Ti5Co6Ni (space group Immm) was studied in PBEsol (remark: without LO-TO splitting), where its ω_max(Γ) equals 328 cm^-1.